Simulation summary

| crystal | space group | functional | result |
|---|---|---|---|
| silver tetrabromoaluminate | #82 | r²SCAN+rVV10 | mass per unit volume 4.07 g cm⁻³; formation energy ΔE_cp relative to the most competing phases -12 meV per atom; energy of cohesion 3.13 eV per atom |
| Ca2LaYGa2O8 | P21/m | HSEsol | total magnetic moment per atom 0.00 μB per atom |